Computed values

Cd1 S2 Zn1 (space group P4̄m2) by HISS (remark: doubtful: it includes the strain energy of another functional's geometry) => excess enthalpy over a mechanical mixture of F4̄3m ZnS and F4̄3m CdS 18.27 meV per atom